DFT results

MnPS3 (C2/m) was studied in rVV10 (remark: in its own antiferromagnetic order), where its net moment equals 0.0 μB/atom.